| Crystal | System | Theory | Remark | Result |
|---|---|---|---|---|
| GaAlAs2 (P-4m2) doped with magnesium to 6.8×10²⁰ cm⁻³ (6.25% of the gallium sites) | ordered alloy, periodically repeated neutral dopants, lattice constants fixed at the undoped r2SCAN values, no SOC | HSE06 on r2SCAN geometries | not checked against measurements | VBM energy of the doped crystal relative to the pristine VBM, after alignment at the host cores 0.080 eV; remaining spectral weight at the top of the valence band 97 %; fraction of the valence band edge state on magnesium 0.5 %; conduction-band shift ΔEc relative to the undoped crystal, aligned at the host cores 0.075 eV; CBM spectral weight 85 %; magnesium character of the conduction band edge 0.1 % |
| cubic diamond (Fd-3m) with 0.781% substitution of C by As (dopant density 1.4×10²¹ cm⁻³) | neutral dopants arranged periodically, fixed undoped r2SCAN cell, without spin-orbit interaction | r2SCAN | not checked against measurements | VBM energy of the doped crystal relative to the pristine VBM, after alignment at the host cores -0.007 eV; remaining spectral weight at the top of the valence band 99 %; fraction of the valence band edge state on arsenic 1.1 %; conduction-band shift ΔEc relative to the undoped crystal, aligned at the host cores -0.135 eV; CBM spectral weight 97 %; arsenic character of the conduction band edge 5.9 % |
| C2/m β-Ga2O3 with 4.17% Lu-for-Ga substitution (1.6×10²¹ dopants per cm³) | neutral impurity under periodic boundary conditions, site surrounded by 6 O, site-symmetry group m (Cs), cell held at the undoped r2SCAN lattice, without spin-orbit coupling | LAK on r2SCAN geometries | not checked against measurements | VBM energy of the doped crystal relative to the pristine VBM, after alignment at the host cores -0.022 eV; remaining spectral weight at the top of the valence band 97 %; fraction of the valence band edge state on lutetium 0.2 %; conduction-band shift ΔEc relative to the undoped crystal, aligned at the host cores 0.135 eV; CBM spectral weight 96 %; lutetium character of the conduction band edge 1.1 % |
| anatase TiO2 (I41/amd) with Cl on 1.56% of the O sites (9.1×10²⁰ cm⁻³) | periodic array of neutral dopants, at the undoped r2SCAN lattice, site symmetry m, no spin-orbit coupling | TASK on r2SCAN geometries | not checked against measurements; another form is close in energy, and other methods may prefer it | VBM energy of the doped crystal relative to the pristine VBM, after alignment at the host cores -0.050 eV; remaining spectral weight at the top of the valence band 90 %; fraction of the valence band edge state on chlorine 1.1 %; conduction-band shift ΔEc relative to the undoped crystal, aligned at the host cores 0.066 eV; CBM spectral weight 94 %; chlorine character of the conduction band edge 0.1 % |
| γ-InSe (R3m) with P on 3.12% of the Se sites (5.3×10²⁰ cm⁻³) | bulk layered crystal, periodic array of neutral dopants, site beside 3 In (in its layer's lower half, along z), at the undoped r2SCAN+rVV10 lattice, site symmetry 3m, no spin-orbit coupling | TASK on r2SCAN+rVV10 geometries | not checked against measurements; another form is close in energy, and other methods may prefer it | VBM energy of the doped crystal relative to the pristine VBM, after alignment at the host cores 0.139 eV; remaining spectral weight at the top of the valence band 90 %; fraction of the valence band edge state on phosphorus 9.1 %; conduction-band shift ΔEc relative to the undoped crystal, aligned at the host cores 0.054 eV; CBM spectral weight 99 %; phosphorus character of the conduction band edge 1.2 % |
| α-Ga2O3 (R-3c) with 1.56 at.% of the Ga sublattice occupied by Ge (6.5×10^20 cm^-3) | neutral dopants arranged periodically, fixed undoped r2SCAN cell, without spin-orbit interaction | LAK on r2SCAN geometries | not checked against measurements | VBM energy of the doped crystal relative to the pristine VBM, after alignment at the host cores -0.019 eV; remaining spectral weight at the top of the valence band 98 %; fraction of the valence band edge state on germanium 0.0 %; conduction-band shift ΔEc relative to the undoped crystal, aligned at the host cores -0.073 eV; CBM spectral weight 99 %; germanium character of the conduction band edge 2.0 % |
| cubic SrTiO3 (Pm-3m) with Zr at 12.5% of the Ti positions and a dopant density of 2.1 × 10²¹ /cm³ | neutral dopants arranged periodically, fixed undoped r2SCAN cell, without spin-orbit interaction | LAK on r2SCAN geometries | not checked against measurements; forms that distort the whole host were lower | VBM energy of the doped crystal relative to the pristine VBM, after alignment at the host cores -0.058 eV; remaining spectral weight at the top of the valence band 99 %; fraction of the valence band edge state on zirconium 0.0 %; conduction-band shift ΔEc relative to the undoped crystal, aligned at the host cores 0.052 eV; CBM spectral weight 73 %; zirconium character of the conduction band edge 0.7 % |
| heavily Mg-doped 4H-SiC (P6_3mc) with 6.25% substitution on the C sublattice (3.0×10²¹ cm⁻³) | periodic array of neutral dopants, site beside 4 Si (quasi-cubic), at the undoped r2SCAN lattice, site symmetry 1, no spin-orbit coupling | r2SCAN | not checked against measurements; the structure may be peculiar to so small a cell; another form is close in energy, and other methods may prefer it | VBM energy of the doped crystal relative to the pristine VBM, after alignment at the host cores -0.225 eV; remaining spectral weight at the top of the valence band 75 %; fraction of the valence band edge state on magnesium 0.1 % |
| InP (F-43m) at a substitutional As doping level of 6.1×10²⁰ cm⁻³ (P-site dopant fraction x = 3.12%) | non-SOC calculation, ordered array of charge-neutral dopants, undoped r2SCAN+rVV10 cell parameters | HSE06 on r2SCAN geometries | not checked against measurements | VBM energy of the doped crystal relative to the pristine VBM, after alignment at the host cores 0.017 eV; remaining spectral weight at the top of the valence band 100 %; fraction of the valence band edge state on arsenic 3.1 %; conduction-band shift ΔEc relative to the undoped crystal, aligned at the host cores 0.000 eV; CBM spectral weight 100 %; arsenic character of the conduction band edge 1.4 % |
| InSb (F-43m) at a substitutional Cd doping level of 9.0×10²⁰ cm⁻³ (In-site dopant fraction x = 6.25%) | non-SOC calculation, ordered array of charge-neutral dopants, undoped r2SCAN+rVV10 cell parameters | r2SCAN | not checked against measurements | VBM energy of the doped crystal relative to the pristine VBM, after alignment at the host cores 0.099 eV; remaining spectral weight at the top of the valence band 98 %; fraction of the valence band edge state on cadmium 2.0 %; conduction-band shift ΔEc relative to the undoped crystal, aligned at the host cores 0.125 eV; CBM spectral weight 98 %; cadmium character of the conduction band edge 2.1 % |